Task: estimate the r2SCAN with HSE06 band edges result for interstitial As in cubic SrTiO3 (Pm-3m) (in the growth that favours it most, with chemical potentials relative to the elements of 0 eV for As) (remark: a lower state may be missing; not checked against measurements).
Answer: formation energy E_f of the defect with charge +4 for a Fermi level at the top of the valence band -2.63 eV, formation energy E_f of the defect with charge +3 for a Fermi level at the top of the valence band -1.72 eV, formation energy E_f of the defect with charge +2 for a Fermi level at the top of the valence band 1.52 eV, formation energy E_f of the defect with charge +1 for a Fermi level at the top of the valence band 4.43 eV, formation energy E_f of the defect with charge 0 for a Fermi level at the top of the valence band 7.52 eV and formation energy E_f of the defect with charge -1 for a Fermi level at the top of the valence band 10.21 eV

Q: What does r2SCAN+rVV10 with PBEsol's Born charges and ε∞ give for defective rutile TiO₂ with 2 Ti substituted by W and 1 additional Ti atom removed in a cell of 8 formula units (lowest arrangement found, stress-free, space group C2/m, the ideal rutile cell's axes a ≤ b, single domain at 0 K and fixed strain) (remark: this method missed its lab check; a very soft mode makes the permittivity uncertain along one axis; its symmetry isn't settled; undoped rutile TiO2 comes out much too soft)?
A: The min. principal dielectric constant (static) is 41.6, the intermediate principal static dielectric constant is 83.3 and the lower bound on the highest principal static permittivity is 100.

Task: estimate the r2SCAN+rVV10 result for In(CH3)3 on bare Ru(0001) (coverage 0.99 per nm², reacted: split into InCH3 (on Ru) and 2 × CH3 (on Ru), 2 In-C bonds opened).
Answer: nonlocal correlation contribution to the adsorption energy (dispersion) -0.72 eV

Q: What does HSE06 on r2SCAN geometries give for an In atom (with a share of the trapped electrons; neighbours O at 2.17, 2.17, 2.18 and 2.40 Å; nearest metal Zn at 2.75 Å; 1.66 Å from the defect) at an O vacancy (charge 0; the missing O was bonded to 2 In and 2 Zn; nearest metals In at 1.7 Å, Zn at 2.1 Å, In at 2.2 Å, Zn at 2.6 Å and Ga at 3.2 Å) in non-crystalline In–Ga–Zn oxide with [In]:[Ga]:[Zn] = 3:1:1 (remark: such values missed their lab check, which had only other elements; a learned potential made the glass)?
A: The C_Q (e²qQ/h) of ¹¹⁵In is 213 MHz and the EFG asymmetry parameter η is 0.43.

Task: estimate the LAK + Landauer transport result for the L12 Al₃Sc Σ5 (210)[001] symmetric tilt boundary with W replacing Al (boundary loaded with 2.68 solute atoms per nm²) (remark: the same calculation in r2SCAN missed its lab check on pure metals' clean boundaries; may not be converged).
Answer: solute-induced increase in specific grain boundary resistance 1.35 fΩ m², specific resistance 2.91 fΩ m², average reflection probability R 62.6 % and Landauer conductance divided by cross-sectional area 0.2150 ×10¹⁵ S/m²

Q: What does r2SCAN on HSE06 geometries give for a copper substitutional on hafnium (Cu_Hf) in monoclinic hafnium(IV) oxide (charge -2, spin 1/2, about C1 symmetry, nucleus: Hf with 7 O at 1.99 to 2.27 Å, 3.73 Å from the atom with the most spin) (remark: hardly checked against measurements for such a metal; the isotropic part lacks core polarization)?
A: The ¹⁷⁷Hf Fermi contact hyperfine interaction is 6.66 MHz and the axial part (A∥ − A_iso)/2 of the ¹⁷⁷Hf hyperfine tensor is 0.74 MHz.

Task: estimate the transition-state theory with Eckart tunneling on PW6B95-D3(BJ)//ωB97X-D3(BJ) result for the vapor-phase oxidative addition (OA) step RhCl(CO)₂ + SiH₂Cl₂ → Rh(SiH₂Cl)Cl₂(CO)₂ (remark: the same calculation in ωB97M-V missed its lab check on rates; overstated, as the saddle lies below the reactants; may be far slower at low pressure).
Answer: common logarithm of the high-pressure limiting rate coefficient in cm³ molecule⁻¹ s⁻¹ at 100 °C -11.2, common logarithm of the high-pressure limiting rate coefficient in cm³ molecule⁻¹ s⁻¹ at 200 °C -12.1, common logarithm of the high-pressure limiting rate coefficient in cm³ molecule⁻¹ s⁻¹ at 300 °C -12.7 and common logarithm of the high-pressure limiting rate coefficient in cm³ molecule⁻¹ s⁻¹ at 400 °C -13.1

Task: estimate the PBE0-D3(BJ) result for the gas-phase reaction AsH2(nPr) → AsH3 + propene (remark: not checked against measurements).
Answer: reaction enthalpy ΔH_r at T = 298 K 98.1 kJ mol⁻¹ and entropy change of the reaction at 298 K and 1 bar 154 J/(mol K)

Q: What does DFT (r2SCAN) give for the Σ51 (772)[1-10] symmetric tilt grain boundary in bcc Nb (remark: not checked against measurements)?
A: The Griffith work of fracture of the perfect crystal on the boundary planes is 4.80 J m-2.

Task: estimate the harmonic transition-state theory on optB88-vdW//rev-vdW-DF2 result for CH₃CH₂OH* + N(CH₃)₂* → HN(CH₃)₂* + CH₃CH₂O* on W(110) (remark: the same calculation in rev-vdW-DF2 missed its lab check on barriers).
Answer: log₁₀(k_1/s⁻¹), forward step, per site with θ = 1 for each adsorbed reactant, T = 200 °C 8.3, log₁₀(k_1/s⁻¹), forward step, per site with θ = 1 for each adsorbed reactant, T = 300 °C 9.1, log₁₀(k_1/s⁻¹), forward step, per site with θ = 1 for each adsorbed reactant, T = 400 °C 9.7 and log10 k_b (s⁻¹ per site, unit coverages) at 300 °C 3.0

Q: What does RPBE//rev-vdW-DF2 give for the reaction CHCHCHCCHCO* + O* → CCHCHCCHCO* + OH* on the Ir(111) surface?
A: The activation energy E_a (reference: reactants adsorbed separately) is 1.56 eV.

Q: What does ωB97X-D3(BJ) give for gaseous Mn(OAc)⁻ (sextet, anion of: (acetato)manganese)?
A: The zero-point vibrational energy is 1.376 eV, the minimum harmonic frequency ω_min is 21 1/cm and the ω_max (harmonic) is 3162 1/cm.

Q: What does LAK ΔSCF on r2SCAN geometries give for an O atom (bonded to 3 Hf at 2.08 to 2.23 Å; 2.3 Å from the defect's centre; 3.6 Å into the monoclinic HfO2(010) from the electrode's outer plane) at H on O's site (1.8 Å into the monoclinic HfO2(010) from the electrode's outer plane) in a stack of monoclinic HfO2(010) between TiN(001) electrodes (remark: atoms' shifts narrowly missed their lab check; one small model of the interface; the stack has a lower, rebuilt form; the shift's zero is unsure by a few tenths of an eV)?
A: The O 1s XPS chemical shift relative to the average binding energy 3–5.5 Å from the metal electrode in defect-free monoclinic HfO₂(010) is -0.21 eV.

Q: What does DFT (r2SCAN) give for a Si dangling bond (backed by two N and one O) with added OH near the interface of Si2N2O on Si(001) (3.5 Å deep in a-Si₂N₂O, measured from interface 1) (remark: one site in one model; the site was built around H, so may be tight; a lower structure may be missing; not checked against measurements)?
A: The passivation reaction energy (negative if exothermic) exchanging atoms with O2 molecules and H2 molecules (Fermi level at mid-gap of Si) is -5.14 eV and the defect passivation energy with H₂O as the reactant and 1/2 H₂ as the byproduct (Fermi energy at the center of the silicon bandgap, negative if exothermic) is -2.66 eV.

Q: What does r2SCAN+rVV10//rev-vdW-DF2 give for an adlayer of EtCp on Si-terminated CoSi2(111) (1.12 nm² cell) (remark: not checked against measurements; a forced packing, past saturation)?
A: The average formation energy per adsorbate with respect to CH₄ and H₂ gases, 5.4 adsorbates/nm² is 8.23 eV.

Task: estimate the LAK on r2SCAN geometries result for an In atom (neighbours O at 2.10, 2.15, 2.20, 2.21, 2.21 and 2.31 Å; nearest metal Ga at 2.88 Å; 4.53 Å from the defect) at an O vacancy (charge +1; the missing O was bonded to 2 In and 1 Ga; nearest metals Ga at 1.6 Å, In at 2.5 Å, In at 2.6 Å, Zn at 2.9 Å and Ga at 2.9 Å) in non-crystalline In–Ga–Zn oxide with [In]:[Ga]:[Zn] = 2:3:1 (remark: not checked against measurements; a learned potential made the glass; the isotropic part lacks core polarization; this form is never the stable one in HSE06).
Answer: isotropic hyperfine parameter a for In-115 66.3 MHz, ¹¹⁵In hyperfine interaction along the principal axis of weakest coupling 64.5 MHz, A_mid(¹¹⁵In) (hyperfine principal value of intermediate magnitude) 64.9 MHz and largest-magnitude eigenvalue of the In-115 hyperfine matrix 69.7 MHz

Task: estimate the PBEsol ΔSCF on r2SCAN+rVV10 geometries result for an N atom (in C8H24N4Ta; bonded to 2 C and Ta; accepting an H bond from O; one of 4 alike) of the adsorbed product of the step O-H* + Ta(NMe2)5 → O-Ta(NMe2)4* + HNMe2 on hydroxylated α-Al2O3(0001), with 15.3 bridging OH per nm² (coverage 0.73 per nm²) (remark: its lab check passed, but had no case like this; the product may have lower forms).
Answer: N 1s BE (vs. E_vac of the adsorbate-free surface, one-point calibration to experiment) 401.94 eV

Task: estimate the HSE06-D3(BJ)//r2SCAN+rVV10 result for the etch step (*Si)2(*SiCl)SiCl → the surface without it + SiCl2(g) (SiCl2 leaving, with its neighbour's Cl; biaxially strained by -2%) on Si(100)-(2×1):Cl with one Cl per dimer atom (lateral cell size: 1.14 nm²) (remark: r2SCAN+rVV10 missed its lab check on desorption; for the first to leave a perfect terrace; the product is barely a minimum).
Answer: desorption energy of the gas-phase product 0.63 eV

Q: What does rev-vdW-DF2 give for the reaction AlH(CH3)Cl* → AlH(CH3)* + Cl* on Al/Ir-terminated IrAl(110) (remark: this method missed its lab check; a bond is so stretched that an adsorbate may be little more than its pieces)?
A: The E_TS − E_IS, with the adsorbed reactant as initial state is 0.25 eV.

Q: What does r2SCAN-D4//ωB97X-D3(BJ) give for gaseous GaH2(OSiMe3) (name: dihydrido(trimethylsiloxo)gallium) (remark: not checked against measurements)?
A: The vertical IE is 9.27 eV, the adiabatic ionization potential is 8.65 eV, the electron affinity E(optimized neutral) − E(optimized anion) is 0.56 eV and the vertical detachment energy (VDE) of the anion is 1.57 eV.

Task: estimate the r2SCAN+rVV10 result for the reaction [C2H3O2]* + Hf(NMe2)4 → NMe2* + [C2H3O2]Hf(NMe2)3* (Hf(NMe2)4 = tetrakis(dimethylamido)hafnium) at a full inhibitor layer of acetic acid (bound by AcOH + OH* → C2H3O2* + H2O; 5.7 per nm²) on wz-CoO(0001) with 5.7 bridging OH nm⁻², as a model of the native oxide on cobalt (1.40 nm² periodic slab model) (remark: not checked against measurements).
Answer: energy change of reaction from isolated reactants to adsorbed products 0.05 eV

Q: What does transition-state theory on r2SCAN+rVV10 give for the reaction In-O + H2O → In-OH + H-O of one molecule with one In-O bond in InGaZnO₄ with an amorphous structure (one site picked for a low TS, d(In–O) = 2.12 Å, CN(attacked In) = 6 O, CN(leaving O) = 1 Zn + 2 In, angles to the bond at O = 116°, 138°) (remark: not checked against measurements; a learned potential made the glass; other bonds change too; may be several orders of magnitude too high; the search is unsure in glasses with a metal; includes the molecule's move from another atom, where it may react more easily; the attacked bond doesn't fully break; no tunnelling or back reaction)?
A: The log10(k/s⁻¹) at 25 °C, with the molecule already next to the bond is 12.2.

Task: estimate the ωB97M-V/C-PCM//B3LYP-D4 result for water attack on the SiN_x model cluster SiF₃-NHSiH₃ in the aqueous phase with rupture of the Si–N bond (+3 explicit H2O, pure H2O, associative) (remark: this method missed its lab check; no saddle was found, so a constrained structure stands in for it).
Answer: relative Gibbs energy of TS4 (Si-N bond breaking, 25 °C, separated reactants set to zero) 0.1 kJ mol⁻¹

Task: estimate the DFT (r2SCAN) result for an O atom (bonded to 4 In; 2.94 Å from the defect) at an O vacancy (charge 0; the missing O was bonded to 4 In; nearest metals In at 1.9 Å, In at 2.1 Å, In at 2.3 Å, In at 2.3 Å and In at 3.4 Å) in non-crystalline In–Ga–Zn oxide with [In]:[Ga]:[Zn] = 10:1:1 (remark: not checked against measurements; a learned potential made the glass; with the core hole its sign may differ).
Answer: initial-state chemical shift of the O 1s binding energy from its mean in the defect-free film 0.23 eV and initial-state O 1s core-level binding energy shift relative to the same atom in the defect-free structure -0.05 eV